DFT results

r²SCAN run on monoclinic GaAl3N4(001) (Pm), GaN-terminated, with AlN beneath and, on the other side, AlN-terminated, with AlN and AlN beneath finished: average surface energy = 2.17 J/m², filled surface-state position with respect to the VB maximum = 0.34 eV, depth of empty surface states below the conduction band minimum = 0.87 eV, mean tensile surface stress averaged over in-plane directions = -1.7 N/m
r²SCAN run on tetragonal Sc2RuAu(101) (P4/mmm), Ru-terminated, with Sc beneath and, on the other side, Sc-terminated, with Au beneath finished: average surface energy = 1.76 J/m², mean tensile surface stress averaged over in-plane directions = 0.6 N/m
r²SCAN run on hexagonal Co2Ta9S6(10-11) (P-62m), Ta-terminated, with S beneath and, on the other side, Co-terminated, with TaS beneath finished: average surface energy = 1.95 J/m², mean tensile surface stress averaged over in-plane directions = 1.0 N/m
r²SCAN run on Y2Rh3Pt (R-3m), (10-11) surface, ending in half a plane of Y over Rh and, on the other side, ending in half a plane of Y over Rh2Pt finished: average surface energy = 1.84 J/m², mean tensile surface stress averaged over in-plane directions = 1.9 N/m